DFT results

MoF3/Mo(110) was studied in r2SCAN+rVV10//rev-vdW-DF2 (remark: the same calculation in rev-vdW-DF2 missed its lab check; some starts fell apart, so it may be short-lived), where its adsorption energy (negative values indicate binding) equals -4.24 eV and its formation energy (reference species: Mo(s), HF(g), H2(g)) equals -3.10 eV. Sn(NMe2)4 adsorbed on bare NiAl(110) (molecular adsorption, coverage 1.08 nm⁻²) was studied in rev-vdW-DF2 (remark: the same calculation in r2SCAN+rVV10 missed its lab check; partly dissociated, with a bond stretched by over 18%), where its E_ads (negative for stable adsorption) equals -3.22 eV. Within rev-vdW-DF2//r2SCAN+rVV10, SiH3Cl adsorbed on the fluorinated m-HfO2(-111) surface with a surface F density of 18.3 nm⁻² (molecular adsorption, coverage 0.76 nm⁻²) (remark: not checked against measurements; the surface is metastable, as it has a lower form) is found to have an E_ads (negative for stable adsorption) of -0.33 eV. Ni(CO)4 adsorbed on hydroxylated α-Al2O3(0001), with 15.3 bridging OH per nm² (coverage 0.73 per nm², intact) was studied in r2SCAN+rVV10 (remark: not checked against measurements), where its E_ads (negative for stable adsorption) equals -0.53 eV. SiMe2Cl2 adsorbed on a free monolayer of MoS2 (molecular adsorption, coverage 0.72 nm⁻²) was studied in HSE06-D3//r2SCAN+rVV10 (remark: not checked against measurements), where its E_ads (negative for stable adsorption) equals -0.59 eV. Within RPBE, oxygen atom adsorbed on the clean (110) facet of RuO2 (surface concentration 0.85E14 cm-2) (remark: the same calculation in r2SCAN+rVV10 missed its lab check; may include a change of the slab's magnetic state; the slab's magnetism is unchecked) is found to have an E_ads (negative for stable adsorption) of -3.75 eV and a ΔE_ads relative to ½ O2(g) of -0.85 eV. Within rev-vdW-DF2, Ti(NEtMe)4 adsorbed on bare C54-TiSi2(001) (molecular adsorption, coverage 0.64 nm⁻²) (remark: not checked against measurements; partly dissociated, with a bond stretched by over 18%; the thin slab distorts; the surface is metastable, as it has a lower form; at best metastable, as a reacted form is lower in r2SCAN+rVV10; a bond of the surface opens) is found to have an E_ads (negative for stable adsorption) of -2.25 eV. Within HSE06-D3//r2SCAN+rVV10, imidazole adsorbed on β-Si3N4(0001) with 6.0 F and 6.0 NH per nm² (molecular adsorption, coverage 0.67 nm⁻²) (remark: not checked against measurements) is found to have an E_ads (negative for stable adsorption) of -0.58 eV. Within rev-vdW-DF2//r2SCAN+rVV10, AlCl3 adsorption on clean Ia-3 Y2O3(111) (molecular adsorption, coverage 0.52 nm⁻²) (remark: not checked against measurements; counts from the monomer, though the vapour can be largely dimers; at best metastable, as a reacted form is lower in r2SCAN+rVV10) is found to have an E_ads (negative for stable adsorption) of -3.70 eV. SiI3OCH3 adsorbed on Si-terminated NbSi2(10-12) was studied in r2SCAN+rVV10//rev-vdW-DF2 (remark: the same calculation in rev-vdW-DF2 missed its lab check), where its adsorption energy (negative values indicate binding) equals -0.81 eV and its formation energy, gas references CH4, H2O, SiH4, HI and H2 equals -2.60 eV. Within rev-vdW-DF2//r2SCAN+rVV10, Hf(NMe2)4 adsorbed on bare β-Ga2O3(010) (molecular adsorption, coverage 0.73 nm⁻²) (remark: not checked against measurements; partly dissociated, with a bond stretched by over 18%; the surface is metastable, as it has a lower form; a bond of the surface opens) is found to have an E_ads (negative for stable adsorption) of -4.76 eV. iPrOH adsorbed on bare Si(100), with buckled dimers (p(2×2)) (molecular adsorption, coverage 0.85 nm⁻²) was studied in r2SCAN+rVV10 (remark: this method missed its lab check), where its E_ads (negative for stable adsorption) equals -1.41 eV.